First-principles data

A (001)-oriented surface of Au2Ni3Sn2 [No. 12] (film thickness 15.1 Å) was studied in DFT (PBE), where its surface energy σ equals 0.96 J m-2.

A 2D form of Sn4S7Se [No. 6] (1-layer slab) was studied in optB88-vdW (remark: doubtful), where its ionization energy equals 6.71 eV.

A (010)-oriented surface of δ-Ni2Si (film thickness 3.7 Å) was studied in DFT (PBEsol), where its surface energy σ equals 2.22 J m-2.

A (11-20)-oriented surface of CuPt-ordered In2PAs (film thickness 10.6 Å) was studied in DFT (PBEsol), where its calculated energy band gap equals 0.86 eV.

Within vdW-DF-cx, a neutral sulfur monovacancy in In4Te2SeS [No. 156] (32-atom simulation cell, with respect to the elemental phases) (remark: doubtful: it includes the strain energy of another functional's geometry) is found to have an E_form of 2.62 eV.

Within DFT (PBEsol), a (100)-oriented surface of Si9C [No. 44] (film thickness 3.7 Å) is found to have a mean distance to the closest neighbouring atom of 2.090 angstrom, a distance between the top and bottom atomic planes of the slab of 2.632 angstrom and a shortest interatomic contact of 1.792 angstrom.

Within vdW-DF, Ni substituting for Zn in Ta2ZnS4 [P-3m1] (1 in 4) is found to have a net magnetic moment of the simulation cell (spin only) of 0.727 μB and a max. atomic spin moment ms of 0.455 μB.

A (11-20)-oriented surface of Si3CGe2 [No. 156] (film thickness 5.4 Å) was studied in DFT (PBEsol), where its DOS within ~0.2 eV of EF equals 0.402 states/eV per atom.

Within r2SCAN+D4, a neutral sulfur monovacancy (site 3 of 6) in a sheet of Bi3SbS6 (simulation box of 30 atoms) is found to have a calculated largest spacing between adjacent energy levels near the Fermi level of 1.163 eV and a calculated HOMO-LUMO gap of 1.163 eV.

Neutral sulfur on the selenium site in a sheet of GeSSe (36-atom simulation cell, with respect to the elemental phases) was studied in DFT (PBE), where its E_form equals -0.21 eV.

Within DFT (PBEsol), substitutional ruthenium in hexagonal close-packed Os (1 in every 36 substituted) is found to have a cell parameter a of 2.726 angstrom, a lattice constant c of 4.314 angstrom, a mean distance between the dopant and its 12 nearest neighbours of 2.697 angstrom and a per-atom volume change ΔV/V0 of -0.111 %.

A (010)-oriented surface of Sn2Ge2C [No. 8] (film thickness 7.9 Å) was studied in r2SCAN meta-GGA, where its ionization energy equals 4.47 eV.

The (001) surface of rock-salt NbC [Fm-3m] (13.5 Å film) was studied in DFT (PBE), where its mean distance to the closest neighbouring atom equals 2.183 angstrom, its distance between the top and bottom atomic planes of the slab equals 11.30 angstrom and its shortest interatomic contact equals 2.075 angstrom.

A (010)-oriented surface of HfZr2TiN2 [No. 38] (film thickness 11.5 Å) was studied in vdW-DF-C09 (remark: doubtful: it includes the strain energy of another functional's geometry), where its surface energy σ equals 2.75 J m-2.

Sb3As [R-3m] was studied in WC (remark: doubtful: it includes the strain energy of another functional's geometry), where its enthalpy of mixing ΔH_mix with respect to pure R-3m antimony and R-3m arsenic equals 26.75 meV atom⁻¹.

Within DFT (PBEsol), Ni6PGaSn [No. 174] is found to have a heat of formation of -0.40 eV per atom.

Within MEAM (force field), the (100) surface of CoFe [Cmmm] (8.3 Å film) is found to have a surface energy σ of 2.45 J m-2.

Within r2SCAN meta-GGA, a (0001)-oriented surface of hexagonal NbSi2 (film thickness 13.1 Å) is found to have a WF of 4.02 eV. As measured, NbSi2 (P6222) has a work function of 4.2 eV.

A neutral O interstitial in δ-Pd2Al3 [P-3m1] (30-atom cell, Pd-rich) was studied in DFT-LDA (remark: doubtful: it includes the strain energy of another functional's geometry), where its E_form equals -2.53 eV.

Ge2SiN4 [P21/m] was studied in PET-MAD-S 1.6+D3(BJ) (machine-learned potential), where its heat of formation equals -0.61 eV per atom.

Within DFT (PBE), a neutral potassium monovacancy (15-fold site) in K5Te3 [No. 87] (supercell size: 32 atoms, chemical potential limit: K-rich) is found to have an E_form of 2.34 eV.

A (010)-oriented surface of VTaO4 [No. 65] (film thickness 6.7 Å) was studied in DFT (PBEsol), where its mean distance to the closest neighbouring atom equals 1.920 angstrom, its distance between the top and bottom atomic planes of the slab equals 6.110 angstrom and its shortest interatomic contact equals 1.870 angstrom.

Within DFT (PBEsol), YGaAlN3 [No. 9] is found to have a cell parameter a of 10.18 angstrom, a unit cell dimension b of 5.808 angstrom, a lattice constant c of 5.163 angstrom and a conventional-cell β of 90.03 °.

Li2Ga [No. 63] was studied in DFT (PBEsol), where its DOS within ~0.4 eV of EF equals 0.244 states/eV per atom.

A (11-20)-oriented surface of MgZnO2 [No. 156] (film thickness 4.9 Å) was studied in revPBE, where its conduction band minimum below the vacuum level equals 3.25 eV.

Within DFT (PBEsol), a neutral titanium monovacancy (site 1 of 2) in Ti2TaWN2 [No. 99] (simulation box of 24 atoms) is found to have a largest host-atom relaxation distance of 0.189 angstrom.

Within PBE+D3(BJ), a 2D form of PtCdSb3 [No. 107] (2L) is found to have a mean distance to the closest neighbouring atom of 2.823 angstrom, an out-of-plane distance between the outermost atoms of 13.84 angstrom and an average spacing between adjacent layers of 8.180 angstrom.

Within PBE+D3(BJ), a 2D form of VSnS4 [No. 10] (1-layer slab) is found to have a WF of 5.97 eV.

NaLiTa2O6 [No. 146] was studied in DFT (PBEsol), where its volume per atom equals 12.0 Å³/atom.

A neutral cadmium monovacancy (site 4 of 4) in Cd4ZnTe5 [No. 8] (30-atom simulation cell, with respect to the elemental phases) was studied in PET-OMAD-S (machine-learned potential), where its E_form equals 2.30 eV.

A (100)-oriented surface of In2GaAs2Sb [No. 44] (film thickness 8.6 Å) was studied in DFT (PBEsol), where its calculated energy band gap equals 0.94 eV.

Within PBE+D3(BJ), a 2D form of As2Te3 [No. 12] (2L) is found to have a cleavage energy of 0.60 J m-2.